{"formula": "La2Al", "sg": "Pnma", "xc": "r2SCAN", "ħω_p [eV]": 2.09, "root mean square (RMS) electron velocity on the Fermi surface [×10⁵ m/s]": 2.68, "λ × ρ0 [×10⁻¹⁶ Ω m²]": 31.9, "minimum plasma energy ħω_p [eV]": 1.72, "plasma frequency along the direction where it is highest [eV]": 2.35, "electrical resistivity times electron mean free path (ρ·λ) for transport along the best axis [×10⁻¹⁶ Ω m²]": 26.0}
{"formula": "Ca2YCu4Ge4", "sg": "Immm", "xc": "r2SCAN", "optical absorption per unit volume of a small spherical particle in water between 400 and 700 nm [μm²/μm³]": 16, "optical absorption per unit volume of a small spherical particle in water between 700 and 1350 nm [μm²/μm³]": 8.4}
{"formula": "ZrTi2Al5", "sg": "I4/mmm", "xc": "r2SCAN", "shear elastic modulus [GPa]": 85.8, "tensile modulus [GPa]": 206, "ν": 0.20, "crystallographic density Dx [g/cm³]": 4.02, "modulus of hydrostatic compression [GPa]": 115, "universal anisotropy factor AU": 0.24}
{"formula": "Na4Y3NpSe8", "sg": "R-3m", "xc": "r2SCAN+rVV10", "average electron effective mass [mₑ]": 0.56}
{"formula": "La5Sb4As", "sg": "I4/mmm", "xc": "HSE06", "computed electronic band gap Eg with SOC included [eV]": 0.00}
{"formula": "trinickel boride", "sg": "Pnma", "measured": "formation enthalpy = -88.9 kJ/mol (orthorhombic, 298 K)", "xc": "r2SCAN", "formation energy per atom [eV per atom]": -0.2}
{"formula": "LaCuNb2O7Br", "sg": "P4/mmm", "xc": "r2SCAN", "E(VB) − E(VB−1) in the spin channel of the valence-band maximum [eV]": 0.87}
{"formula": "La3FeSi3", "sg": "C2/m", "xc": "r2SCAN", "average net Bader charge per La atom [e]": 1.25, "average net Bader charge per Fe atom [e]": -0.17, "average net Bader charge per Si atom [e]": -1.19}
{"formula": "NaH2PO4·H2O", "sg": "Pna2_1", "measured": "density = 2.04 g/cm³ (293 to 298 K)", "xc": "r2SCAN", "shear elastic modulus [GPa]": 17.0, "tensile modulus [GPa]": 43.9, "ν": 0.29, "crystallographic density Dx [g/cm³]": 2.11, "modulus of hydrostatic compression [GPa]": 34.5, "universal anisotropy factor AU": 0.12}
{"formula": "TmPdAl", "sg": "Pnma", "xc": "r2SCAN", "Vzz(Pd) [×10²¹ V/m²]": 14.2, "palladium electric field gradient (EFG) asymmetry parameter": 0.41, "absolute value of eQV_zz/h at the palladium nucleus [MHz]": 227, "highest NQR transition frequency for Pd [MHz]": 65.9, "Vzz(Al) [×10²¹ V/m²]": -1.23, "aluminum electric field gradient (EFG) asymmetry parameter": 0.84}
{"formula": "NaCoMnCl6", "sg": "C2/c", "xc": "r2SCAN+U", "closest Mn–Cl contact distance [Å]": 2.33, "closest Co–Cl contact distance [Å]": 2.37, "closest Na–Cl contact distance [Å]": 2.72}
{"formula": "Cs3As5O9", "sg": "P31m", "xc": "r2SCAN", "energy separation between the two highest valence bands [eV]": 0.00}
{"formula": "Ti6AuBi", "sg": "Pm-3", "xc": "r2SCAN", "smallest titanium–titanium separation d_min [Å]": 2.49, "closest Ti–Au contact distance [Å]": 2.88, "closest Ti–Bi contact distance [Å]": 2.93}
{"formula": "C12H17NO4", "sg": "C2/c", "xc": "r2SCAN+rVV10", "bulk elastic modulus [GPa]": 21}
{"formula": "Y8Si11", "sg": "Imm2", "xc": "r2SCAN", "interband contribution to ε2 at 3 eV": 13, "interband contribution to ε2 at 5 eV": 11}
{"formula": "C12H8CoN8", "sg": "P-1", "xc": "r2SCAN+rVV10", "effective electron mass at 17° to the c direction [mₑ]": 35}